Within r2SCAN, the interface between calcium monosilicide and gallium nitride (000$\bar{1}$) is found to have an energy per unit interface area of 0.88 J m⁻².